Calculated properties

We ran r²SCAN on an In atom (neighbours O at 2.15, 2.16, 2.19, 2.20, 2.33 and 2.60 Å; nearest metal Zn at 3.16 Å; 3.96 Å from the defect) at an O vacancy holding one H (charge 0; as H on metal; the missing O was bonded to 1 In, 1 Ga and 1 Zn; nearest metals In at 2.0 Å, Zn at 2.2 Å, Ga at 2.4 Å, Zn at 3.1 Å and Zn at 3.2 Å) in amorphous multicomponent oxide with In, Ga and Zn cations in a mole ratio of 1:1:2 (remark: not checked against measurements; a learned potential made the glass; it may ionize in a larger cell; this method's Ga and In couplings were 30 to 70% too small in two measured radicals; the isotropic part lacks core polarization; this form is never the stable one in HSE06) and found that its isotropic ¹¹⁵In hyperfine coupling is 164 MHz, its principal ¹¹⁵In hyperfine value (smallest in size) is 162 MHz, its principal ¹¹⁵In hyperfine value (middle in size) is 162 MHz and its principal ¹¹⁵In hyperfine value (largest in size) is 168 MHz.
When an In atom (neighbours O at 2.01, 2.06 and 2.08 Å; nearest metal In at 2.99 Å; 2.94 Å from the defect) with the most spin in its sphere at an O vacancy holding one H (charge 0; as H on metal; the missing O was bonded to 3 In; nearest metals In at 2.1 Å, In at 2.2 Å, In at 2.8 Å, In at 2.9 Å and In at 3.5 Å) in a-InZnO (In:Zn = 2:1) is calculated with LAK on r2SCAN geometries (remark: not checked against measurements; a learned potential made the glass; the structure isn't a minimum in HSE06; the isotropic part lacks core polarization; this form is never the stable one in HSE06), the isotropic ¹¹⁵In hyperfine coupling is 1859 MHz, the principal ¹¹⁵In hyperfine value (smallest in size) is 1774 MHz, the principal ¹¹⁵In hyperfine value (middle in size) is 1777 MHz and the principal ¹¹⁵In hyperfine value (largest in size) is 2025 MHz.
We ran r²SCAN on an In atom (neighbours O at 2.07, 2.10, 2.11, 2.23, 2.41 and 2.54 Å; nearest metal In at 3.13 Å; 5.54 Å from the defect) at an O vacancy holding one H (charge 0; as H on metal; the missing O was bonded to 3 In; nearest metals In at 2.3 Å, In at 2.3 Å, In at 3.0 Å, Zn at 3.2 Å and Ga at 3.2 Å) in InGaZnO₄ (amorphous, low density, 4.75 g/cm³) (remark: not checked against measurements; a learned potential made the glass; this method's Ga and In couplings were 30 to 70% too small in two measured radicals; the isotropic part lacks core polarization; this form is never the stable one in HSE06) and found that its isotropic ¹¹⁵In hyperfine coupling is 83.8 MHz, its principal ¹¹⁵In hyperfine value (smallest in size) is 82.8 MHz, its principal ¹¹⁵In hyperfine value (middle in size) is 83.8 MHz and its principal ¹¹⁵In hyperfine value (largest in size) is 84.9 MHz.
When an In atom (neighbours O at 2.12, 2.12, 2.15 and 2.29 Å; H at 2.05 Å; nearest metal Zn at 3.21 Å; 2.05 Å from the defect) at an O vacancy with one H 2.2 Å away (charge 0; as H on metal; the missing O was bonded to 2 In and 1 Ga; the metals nearest to the vacant site are Ga at 1.7 Å, In at 2.0 Å, In at 2.4 Å, Ga at 3.4 Å and Zn at 3.5 Å) in amorphous In-Ga-Zn oxide (In:Ga:Zn = 3:1:2) is calculated with LAK on r2SCAN geometries (remark: not checked against measurements; a learned potential made the glass; the isotropic part lacks core polarization; this form is never the stable one in HSE06), the isotropic ¹¹⁵In hyperfine coupling is 175 MHz, the principal ¹¹⁵In hyperfine value (smallest in size) is 149 MHz, the principal ¹¹⁵In hyperfine value (middle in size) is 155 MHz and the principal ¹¹⁵In hyperfine value (largest in size) is 221 MHz.
We ran r²SCAN on an In atom (neighbours O at 2.07, 2.09, 2.12, 2.13 and 2.16 Å; nearest metal In at 3.16 Å; 5.01 Å from the defect) at an O vacancy holding one H (charge 0; as H on metal; the missing O was bonded to 2 Ga and 1 Zn; nearest metals Ga at 2.0 Å, Zn at 2.0 Å, Ga at 2.1 Å, Ga at 3.4 Å and Zn at 3.9 Å) in amorphous multicomponent oxide with In, Ga and Zn cations in a mole ratio of 1:3:2 (remark: not checked against measurements; a learned potential made the glass; this method's Ga and In couplings were 30 to 70% too small in two measured radicals; the isotropic part lacks core polarization; this form is never the stable one in HSE06) and found that its isotropic ¹¹⁵In hyperfine coupling is 187 MHz, its principal ¹¹⁵In hyperfine value (smallest in size) is 182 MHz, its principal ¹¹⁵In hyperfine value (middle in size) is 183 MHz and its principal ¹¹⁵In hyperfine value (largest in size) is 195 MHz.
When an In atom (neighbours O at 2.05, 2.09, 2.11 and 2.11 Å; nearest metal Ga at 3.18 Å; 4.82 Å from the defect) at an O vacancy holding one H (charge 0; as H on metal; the missing O was bonded to 1 In and 2 Ga; nearest metals Ga at 1.8 Å, In at 2.2 Å, Ga at 2.3 Å, Ga at 3.3 Å and Ga at 3.7 Å) in amorphous In-Ga oxide (In:Ga = 1:2) is calculated with HSE06 on r2SCAN geometries (remark: not checked against measurements; a learned potential made the glass; this method's Ga and In couplings were 30 to 70% too small in two measured radicals; the isotropic part lacks core polarization; this form is never the stable one in HSE06), the isotropic ¹¹⁵In hyperfine coupling is 122 MHz, the principal ¹¹⁵In hyperfine value (smallest in size) is 107 MHz, the principal ¹¹⁵In hyperfine value (middle in size) is 109 MHz and the principal ¹¹⁵In hyperfine value (largest in size) is 150 MHz.
We ran LAK on r2SCAN geometries on an In atom (neighbours O at 2.05, 2.18, 2.20, 2.21, 2.21 and 2.49 Å; nearest metal Ga at 3.11 Å; 4.61 Å from the defect) at an O vacancy (charge +1; the missing O was bonded to 3 Ga; nearest metals Ga at 1.8 Å, Ga at 1.9 Å, Ga at 2.2 Å, Zn at 2.8 Å and Ga at 3.5 Å) in amorphous multicomponent oxide with In, Ga and Zn cations in a mole ratio of 1:2:1 (remark: not checked against measurements; a learned potential made the glass; the isotropic part lacks core polarization; this form is never the stable one in HSE06) and found that its isotropic ¹¹⁵In hyperfine coupling is 39.7 MHz, its principal ¹¹⁵In hyperfine value (smallest in size) is 38.8 MHz, its principal ¹¹⁵In hyperfine value (middle in size) is 39.1 MHz and its principal ¹¹⁵In hyperfine value (largest in size) is 41.3 MHz.
We ran r²SCAN on an In atom (neighbours O at 2.06, 2.17, 2.19, 2.26, 2.28 and 2.34 Å; nearest metal Zn at 3.19 Å; 4.65 Å from the defect) at an O vacancy with one H 3.3 Å away (charge 0; as H on metal; the missing O was bonded to 1 Ga and 3 Zn; the metals nearest to the vacant site are Ga at 1.7 Å, In at 1.9 Å, Zn at 2.2 Å, Ga at 3.3 Å and In at 3.8 Å) in amorphous In-Ga-Zn oxide (In:Ga:Zn = 3:2:1) (remark: not checked against measurements; a learned potential made the glass; this method's Ga and In couplings were 30 to 70% too small in two measured radicals; the isotropic part lacks core polarization; this form is never the stable one in HSE06) and found that its isotropic ¹¹⁵In hyperfine coupling is 50.9 MHz, its principal ¹¹⁵In hyperfine value (smallest in size) is 48.5 MHz, its principal ¹¹⁵In hyperfine value (middle in size) is 48.7 MHz and its principal ¹¹⁵In hyperfine value (largest in size) is 55.7 MHz.